DFT results

We ran ωB97M-V//ωB97X-D3(BJ) on the gas-phase dissociation Rh(acac)(CO)⁻ → Rh(acac)⁻ + CO (acac: acetylacetonato) (remark: not checked against measurements; a ground state's spin is unsure; spin-contaminated) and found that its D(0 K) is 2.91 eV. When an ordered monolayer of C6H6O (R-OH → RO* + H*, R = phenyl, H* on a surface anion) on clean (111) facet of Cu$_2$O (Γ = 4.84 molecules nm⁻², 3/cell) is calculated with rev-vdW-DF2 (remark: this kind of calculation missed its lab check; such tilts were far too large; a non-stoichiometric surface may be more stable; not every molecule is bonded to the surface; protons moved, so the layer isn't quite the equation's product; includes a rearrangement of the surface), the mean chain tilt from the substrate normal is 38 deg. We ran r²SCAN on an In atom (with a share of the trapped electrons; neighbours O at 2.17, 2.19, 2.26, 2.37 and 2.55 Å; nearest metal Ga at 2.79 Å; 3.07 Å from the defect) at interstitial H (charge -1; as a hydroxyl; nearest metals Ga at 2.6 Å, Zn at 2.6 Å, Zn at 2.8 Å, In at 2.9 Å and In at 3.1 Å) in amorphous InGaZnO$_4$ (remark: such values missed their lab check, which had only other elements; a learned potential made the glass; metals trap two of the electrons, and in HSE06 such forms are almost never as stable as charge +1) and found that its ¹¹⁵In NMR quadrupolar coupling parameter C_Q is -225 MHz and its quadrupolar asymmetry parameter η$_Q$ is 0.89. When vacancy-mediated tantalum self-diffusion in Ta (#229) (self-diffusion) is calculated with optB86b-vdW on r²SCAN geometries, the E$_a$ for diffusion, equilibrium c$_v$ is 3.97 eV.